Calculated properties

## TaTiN (P4/mmm)
r2SCAN meta-GGA results
λ_dip (reflectance): 510 nm
R at the reflectance dip: 48 %

## Ag6LaSr5 (Immm)
r2SCAN meta-GGA results
λ_dip (reflectance): 550 nm
R at the reflectance dip: 35 %

## IrFe3 (Immm)
r2SCAN meta-GGA results
λ_dip (reflectance): 390 nm
R at the reflectance dip: 50 %

## Sc3Zn2In3 (P-62m)
r2SCAN meta-GGA results
λ_dip (reflectance): 440 nm
R at the reflectance dip: 43 %

## InZn8Ni4 (I4/mmm)
r2SCAN meta-GGA results
λ_dip (reflectance): 440 nm
R at the reflectance dip: 53 %

## AlZrMg (P-62m)
r2SCAN meta-GGA results
λ_dip (reflectance): 690 nm
R at the reflectance dip: 54 %

## La8P3OSe4 (R-3m)
r2SCAN+rVV10 results
λ_dip (reflectance): 660 nm
R at the reflectance dip: 7 %

## CuCa (Cmcm)
r2SCAN meta-GGA results
λ_dip (reflectance): 680 nm
R at the reflectance dip: 63 %